CsAuAs2 (space group C2/m) | HSE06 | computed least direct gap: 1.34 eV